Compound  Space group  Case  Theory  Remark  Result
Pca2_1 ZrO₂ (100) slab in vacuum (6 cation layers)  -  polar axis along c, in-plane lattice parameters relaxed, areas refer to the as-cut cell, clean surfaces  LDA on r2SCAN+rVV10 geometries  not checked against measurements  energy of the parent bulk crystal relative to the bulk monoclinic (P21/c) phase 40.1 meV per cation
a-InGaZnO₄ (cooling rate 3 K/ps)  -  O atom (bonded to 1 In and 3 Zn; 3.72 Å from the defect) at interstitial H (charge +1; as a hydroxyl; nearest metals Zn at 2.3 Å, Ga at 2.4 Å, In at 2.5 Å, In at 2.8 Å and Zn at 3.0 Å)  LAK on r2SCAN geometries  such values missed their lab check; a learned potential made the glass; includes a lasting rearrangement of the glass  electric quadrupole coupling constant C_Q of the O-17 nucleus -2.62 MHz
gaseous AlCl2(NEtMe)⁺  -  doublet, cation of: dichloro(ethylmethylamido)aluminium  ωB97X-D3(BJ)  -  Al Hirshfeld charge 0.60 e; Hirshfeld partial charge on each chlorine atom -0.11 e; stockholder (Hirshfeld) charge on the ethyl(methyl)amido ligand 0.63 e; Hirshfeld spin density on Al 0.03; Hirshfeld spin density on each chlorine atom 0.01; NEtMe spin population (Hirshfeld) 0.94
3C-SiC:In (F-43m, [In] = 1.5×10²¹ cm⁻³, 3.12% of C sites)  -  periodic dopants in the neutral charge state, lattice vectors of the r2SCAN-relaxed undoped host, spin-orbit effects omitted  HSE06 on r2SCAN geometries  not checked against measurements  calculated mean energy of the second-lowest minority-spin In p level in the gap (above the valence band edge) 2.24 eV; calculated bottom of the second-lowest minority-spin In p level in the gap (above the valence band edge) 2.24 eV; calculated top of the second-lowest minority-spin In p level in the gap (above the valence band edge) 2.24 eV; filling of the second-lowest minority-spin In p level in the gap 50 %; share on In of the second-lowest minority-spin In p level in the gap 31 %
amorphous indium gallium zinc oxide with an atomic ratio of In:Ga:Zn = 1:1:4  -  Zn atom (bonded to 4 O at 1.89 to 1.98 Å), quenched sample no. 3, free of defects  HSE06 on r2SCAN geometries  such values missed their lab check; a learned potential made the glass  QCC C_Q for Zn-67 -13.8 MHz
cubic Cu  Fm-3m  -  r2SCAN + transition-state theory with r2SCAN vibrations  this method missed its lab check on diffusion in compounds, but not in pure metals  diffusion activation energy Q of Cu for net transport, not tracer diffusion, at 300 °C 1.96 eV; log10 D_Cu (cm²/s) at 100 °C, net transport, not tracer -27.8; log10 D_Cu (cm²/s) at 300 °C, net transport, not tracer -18.6; log10 D_Cu (cm²/s) at 400 °C, net transport, not tracer -16.0; Arrhenius prefactor of the net-transport (non-tracer) diffusivity of Cu 0.05 cm²/s; V_a of D_Cu (net-transport diffusivity, not tracer) 0.83 atomic volumes
Gd in place of Hf at the 180° domain wall on (010) in polar orthorhombic (Pca21) HfO2  -  with the tetragonal pattern kept and the polar layers in register, charge -1, defect at (0, 0, 0) of the non-polar parent's cell, one defect per 53 Å² of wall, wall moving with oxygen staying in its cation tetrahedron  r2SCAN+rVV10  not checked against measurements  DW migration barrier, defect-free, same wall area 0.264 eV
orthorhombic MgAlSi  Pnma  -  RPBE  not checked against measurements  areal ballistic conductance for transport normal to the (001) plane 0.580 ×10¹⁵ S/m²; areal ballistic conductance for transport normal to the (100) plane 0.311 ×10¹⁵ S/m²; areal ballistic conductance for transport normal to the (010) plane 0.672 ×10¹⁵ S/m²; areal ballistic conductance for transport normal to the (110) plane 0.599 ×10¹⁵ S/m²; areal ballistic conductance for transport normal to the (101) plane 0.436 ×10¹⁵ S/m²; areal ballistic conductance for transport normal to the (011) plane 0.641 ×10¹⁵ S/m²
added Ru atom in a-Zn₂SiO₄  -  in charge state +3, E_F = (E_VBM + E_CBM)/2, averaged over the most favourable site per cell  PBEsol on r2SCAN geometries  not checked against measurements; a learned potential made the glass  solution energy relative to bulk Ru 2.46 eV; solution energy (atomic Ru reference) -5.30 eV
hydroxyl-terminated monoclinic HfO₂(-111) with 2.3 terminal and 2.3 bridged OH per nm²  -  band of the Hf-O stretch of OH bonded to two Hf (mixed with the skeletal bend at Hf bonded to three Cl and three O; one mode per cell) at the reacting site before the step O-HfCl3* + H2O → O-HfCl2(OH)* + HCl (earlier: HfCl4 binds at O-H and loses Cl as HCl), 1.3 nm² supercell  r2SCAN+rVV10  less sure, as it couples to atoms that were held  relative weight of the specified vibration in the band 44 %
the gas-phase dissociation IrCl3(OH)⁺ → IrCl2(OH) + Cl⁺  -  -  ωB97M-V//ωB97X-D3(BJ)  not checked against measurements; a ground state's spin is unsure  ΔE_diss(0 K) 5.83 eV
wurtzite AlN with Mg on 2.08% of the cation sites and O on 2.08% of the anion sites  -  stress-free, one quasi-random Al47MgN47O cell  r2SCAN  -  static dielectric constant in the c-plane, strain-clamped 7.75; static dielectric constant parallel to c at constant strain, ε_∥^S 9.20
gaseous InMe2(SMe)  -  -  PBE0-D3(BJ)  -  In-C bond length (central atom to ligand) 2.151 angstrom; In-S bond length (central atom to ligand) 2.401 angstrom; intrinsic atomic orbital charge on the central In 0.88 e; Bader charge of the central In atom 1.23 e
gas-phase ligand exchange between IrF₆ and BH₃ to form IrHF₅ and BH₂F  -  -  ωB97M-V//ωB97X-D3(BJ)  not checked against measurements; strong spin-orbit coupling is left out  H(products) − H(reactants) at 298 K -165.7 kJ mol⁻¹; reaction Gibbs free energy (T = 100 °C, p = 1 bar) -182.8 kJ mol⁻¹; reaction Gibbs free energy (T = 200 °C, p = 1 bar) -186.8 kJ mol⁻¹; reaction Gibbs free energy (T = 300 °C, p = 1 bar) -190.6 kJ mol⁻¹; reaction Gibbs free energy (T = 400 °C, p = 1 bar) -194.3 kJ mol⁻¹
gaseous SnMe3(OCH2CF3)⁻  -  doublet, anion of: trimethyl(2,2,2-trifluoroethoxo)tin  ωB97X-D3(BJ)  the ion is at best metastable  largest ∠C–Sn–O 167 °
two-atom system of uncharged Mn and Ga in free space  -  lowest-energy electronic solution found  scalar-relativistic r2SCAN  -  energy of the highest occupied orbital at an internuclear distance of 0.25 Å -6.40 eV; energy of the highest occupied orbital at an internuclear distance of 0.3 Å -5.43 eV; energy of the highest occupied orbital at an internuclear distance of 0.35 Å -5.52 eV; energy of the highest occupied orbital at an internuclear distance of 0.4 Å -4.50 eV; energy of the highest occupied orbital at an internuclear distance of 0.45 Å -5.41 eV; energy of the highest occupied orbital at an internuclear distance of 0.5 Å -5.13 eV